Calculated properties

The lithium–lithium complex (Li_i–Li_Zn) in ZnO (charge 0, Cs symmetry, local vibrational mode: the 3rd highest of 8, mostly of atoms other than the defect's Li and Li) was studied in PBEsol at r2SCAN's lattice (remark: its lab check passed, but had no case like this; the structure may be metastable in r2SCAN; may lie within the host's longitudinal optical band), where its vibrational frequency in the harmonic approximation equals 569 cm⁻¹.
The band of the rock of CH3 bonded to Si (mixed with the motion of the slab's own bonds; the 3rd highest in wavenumber of 3 such; one mode per cell) at the reacting site before the step O-SiMe3* + AlCl3 → O-AlCl2* + SiMe3Cl (earlier: SiMe3(NMe2) binds at O-H and loses NMe2 as HNMe2) on α-cristobalite SiO2(101) surface with 4.9 single silanol groups per nm² (1.6 nm² cell) was studied in r2SCAN+rVV10 (remark: such values missed their lab check in r2SCAN+rVV10; less sure, as it couples to atoms that were held), where its vibrational frequency in the harmonic approximation equals 665 cm⁻¹ and its harmonic wavenumber ν̃ of the deuterated analogue (D instead of H) equals 501 cm⁻¹.
The band of the bend of NH bonded to two Si (the highest in wavenumber of 3 such; one mode per cell) at the reacting site after the step N-H* + B2H6 → N-B2H5* + H2 on β-Si3N4(0001) with 6.0 NH2 and 6.0 NH per nm² (1.5 nm² cell) was studied in GGA-PBEsol (remark: such values missed their lab check in r2SCAN+rVV10; the product may have lower forms), where its vibrational frequency in the harmonic approximation equals 1213 cm⁻¹.
Within rev-vdW-DF2, the band of the Si-O stretch of OH bonded to Si (mixed with the bend of OH bonded to Ga and In; bend of OH bonded to two Zn; one mode per cell) at the reacting site after the step O-SiH3* + H2O → O-SiH2(OH)* + H2 (earlier: SiH3(NiPr2) binds at O-H and loses NiPr2 as HNiPr2) on amorphous InGaZnO4 with 6.9 OH/nm² (1.2 nm² cell) (remark: such values missed their lab check in r2SCAN+rVV10; one small patch, and a learned potential made the glass; the product may have lower forms) is found to have a vibrational frequency in the harmonic approximation of 899 cm⁻¹.